Computed values

| Formula | Space group | Functional | Average QTAIM charge of Ca [e] | Average QTAIM charge of Sn [e] | Average QTAIM charge of Sb [e] |
|---|---|---|---|---|---|
| CaSnSb2 | I4/mcm | r2SCAN+rVV10 | 1.41 | 0.30 | -0.86 |